Calculated properties

hydroxylated (0001) surface of hexagonal La2O3 with 10.0 OH groups per nm², Cl atom (bonded to Mo; accepting an H bond from O) of intact adsorbed MoO2Cl2, surface concentration Γ = 0.83 nm⁻²; HSE06 ΔSCF on r2SCAN+rVV10 geometries (remark: not checked against measurements; one of several forms of this termination; the surface is metastable, as it has a lower form; partly dissociated, with a bond stretched by over 18%; a bond of the surface opens; a little less sure, as it converged slowly); core-level Cl 2p3/2 binding-energy shift (relative to Cl bonded to Mo in gaseous MoO2Cl2): -4.41 eV
bare 4H-SiC(11-20), Cl atom (bonded to Si of the surface) of reacted BCl3 (split into BCl2 (on C and Si) and Cl (on Si)), surface concentration Γ = 0.93 nm⁻²; r2SCAN ΔSCF on r2SCAN+rVV10 geometries (remark: not checked against measurements; other products may be lower); core-level Cl 2p3/2 binding-energy shift (relative to Cl bonded to B in gaseous BCl3): -2.68 eV; initial-state part of the Cl 2p3/2 shift (relative to Cl bonded to B in gaseous BCl3): -0.76 eV; final-state (screening) part of the Cl 2p3/2 shift (relative to Cl bonded to B in gaseous BCl3): -1.92 eV
p(2×2) asymmetric-dimer phase of clean Si0.5Ge0.5(100), Cl atom (bonded to Si of the surface) of reacted SiH2Cl2 (split into ClH2Si (on Ge) and Cl (on Si)), surface concentration Γ = 0.82 nm⁻²; HSE06 ΔSCF on r2SCAN+rVV10 geometries (remark: not checked against measurements; one random arrangement of the alloy; other products may be lower); core-level Cl 2p3/2 binding-energy shift (relative to Cl bonded to Si in gaseous SiH2Cl2): -2.57 eV
hydroxylated monoclinic HfO2(-111), with 2.3 terminal OH, 2.3 bridging OH and 2.3 H2O per nm², Cl atom (bonded to Mo; accepting 2 H bonds from O) of intact adsorbed MoO2Cl2, coverage 0.76 per nm²; HSE06 ΔSCF on r2SCAN+rVV10 geometries (remark: not checked against measurements; a bond of the surface opens); core-level Cl 2p3/2 binding-energy shift (relative to Cl bonded to Mo in gaseous MoO2Cl2): -3.51 eV